DFT results

Compound & Theory & Shortest C–Al bond length between adsorbate and surface [Å] & d$_{max}$(C-C) within the adsorbate [Å] \\
\hline
CH$_3$C(CH)CH$_2$ adsorbate on Al/Cu-terminated η2-CuAl(001) slab (axes b < c < a) & rev-vdW-DF2 & 2.03 & 1.50 \\